Q: What does PBEsol give for tetragonal LaY<sub>4</sub>Al<sub>5</sub> in P4/mmm?
A: The E<sub>f</sub> is -0.42 eV per atom.

Q: What does TM give for monoclinic Sr<sub>2</sub>GaTe<sub>4</sub> in P2<sub>1</sub>/m (remark: doubtful: it includes the strain energy of another functional's geometry)?
A: The E<sub>f</sub> is -1.10 eV per atom.

Q: What does mBEEF give for AgCu2 in P3112 (remark: doubtful: it includes the strain energy of another functional's geometry)?
A: The E<sub>f</sub> is 0.10 eV per atom.

Q: What does HSE06 give for triclinic ordered AgInTe<sub>0.75</sub>Se<sub>1.25</sub> in P1?
A: The E<sub>f</sub> is -0.49 eV per atom.

Task: estimate the r2SCAN result for orthorhombic CdIn<sub>2</sub>SnAs<sub>2</sub>P<sub>2</sub> in Fmm2.
Answer: E<sub>f</sub> -0.28 eV per atom

Q: What does PET-OMAD-S (machine-learned potential) give for monoclinic Si<sub>11</sub>Ge in C2?
A: The E<sub>f</sub> is 0.14 eV per atom.

Q: What does r2SCAN give for rhombohedral Pb<sub>2</sub>CdSnTe<sub>4</sub> in R3m?
A: The E<sub>f</sub> is -0.42 eV per atom.

Task: estimate the r2SCAN result for cubic ZrPdNiSn in F-43m.
Answer: E<sub>f</sub> -0.59 eV per atom

Q: What does HSE06 give for monoclinic PdAu<sub>3</sub>Sn<sub>6</sub> in P2<sub>1</sub>/c (remark: doubtful: it includes the strain energy of another functional's geometry)?
A: The E<sub>f</sub> is -0.17 eV per atom.

Task: estimate the PBEsol result for monoclinic ordered Zn<sub>0.5</sub>Cd<sub>0.3</sub>Hg<sub>0.2</sub>Se<sub>0.2</sub>Te<sub>0.8</sub> in Pm.
Answer: E<sub>f</sub> -0.36 eV per atom

Q: What does HSE06 give for hexagonal TiCrAlC in P-6m2 (remark: doubtful: it includes the strain energy of another functional's geometry)?
A: The E<sub>f</sub> is -0.22 eV per atom.

Q: What does r2SCAN give for monoclinic Mg<sub>2</sub>CdSc<sub>6</sub>In<sub>3</sub> in C2/m?
A: The E<sub>f</sub> is -0.39 eV per atom.

Q: What does OFR2 give for cubic Cs<sub>2</sub>TaI<sub>6</sub> in Fm-3m (remark: doubtful: it includes the strain energy of another functional's geometry)?
A: The E<sub>f</sub> is -1.22 eV per atom.

Task: estimate the r²SCAN+D3(BJ)-ATM result for TiRh5Ga4 in P4/mmm.
Answer: E<sub>f</sub> -0.78 eV per atom

Q: What does AM05 give for AgCuF3 in Pnma (remark: doubtful: it includes the strain energy of another functional's geometry)?
A: The E<sub>f</sub> is -1.26 eV per atom.

Q: What does r²SCAN+rVV10 give for orthorhombic Zr<sub>2</sub>TiPt<sub>2</sub>NiGe<sub>3</sub> in Imm2?
A: The E<sub>f</sub> is -0.96 eV per atom.

Q: What does PBEsol give for hexagonal Co<sub>2</sub>Al<sub>5</sub> in P6<sub>3</sub>/mmc?
A: The E<sub>f</sub> is -0.46 eV per atom.
Experimentally, it has a formation enthalpy of -294 kJ/mol (ε).

Task: estimate the GAM result for triclinic In<sub>3</sub>Bi<sub>3</sub>Te<sub>2</sub>Se<sub>4</sub> in P1.
Answer: E<sub>f</sub> -0.23 eV per atom

Task: estimate the SevenNet-l3i5 (machine-learned potential) result for orthorhombic Ag<sub>4</sub>Au<sub>4</sub>Sn in Imm2.
Answer: E<sub>f</sub> -0.05 eV per atom

Q: What does OFR2 give for tetragonal Co<sub>8</sub>AlB<sub>3</sub> in P422 (remark: doubtful: it includes the strain energy of another functional's geometry)?
A: The E<sub>f</sub> is -0.13 eV per atom.

Task: estimate the r2SCAN result for SrRbCl₂Br in No. 127.
Answer: E<sub>f</sub> -2.50 eV per atom

Task: estimate the r2SCAN result for tetragonal Ba<sub>2</sub>Ag<sub>3</sub>GaAl<sub>4</sub> in P-4m2.
Answer: E<sub>f</sub> -0.26 eV per atom

Q: What does HSE06 give for monoclinic Cs<sub>2</sub>CdGeS<sub>2</sub>O<sub>2</sub> in C2?
A: The E<sub>f</sub> is -1.23 eV per atom.

Q: What does r²SCAN+D3(BJ)-ATM give for tetragonal Mg<sub>3</sub>Y<sub>2</sub> in P4/mmm (remark: doubtful: it includes the strain energy of another functional's geometry)?
A: The E<sub>f</sub> is -0.10 eV per atom.